DFT results

[optPBE-vdW] CaS3Sn2 (110) [I4/mmm, #139], 11.4 Å film: IP = 4.53 eV